Calculated properties

orthorhombic BaF2 in Pnma, interstitial Li, in the growth that favours it most / r²SCAN with HSE06 band edges (remark: further charges may be stable) / defect formation enthalpy with the Fermi energy at midgap: -1.45 eV